Simulation summary

## Cu substituting for Si at the Σ5 (210)[001] symmetric tilt grain boundary in diamond-cubic Si, substituting on the most compressed Si site, charge 0, one solute atom per 0.99 nm²
DFT (r2SCAN) results
remark: not checked against measurements
solute binding energy relative to a substitutional site in bulk Si, negative if bound: -0.27 eV